LDA predicts that Ag3 Cd1 Hg2 P3 S12 (C2, No. 5) (remark: doubtful: it includes the strain energy of another functional's geometry) has an energy of mixing from AgHgPS4 and AgCdPS4 in the I-4 structure of -0.191 meV/atom.